Formula  Symmetry  System  Method  Remark  Spin polarization near E_F [%]
(11-20)-oriented FeNi surface  P-6m2, no. 187  7.4 Å film  r²SCAN  doubtful  -64.60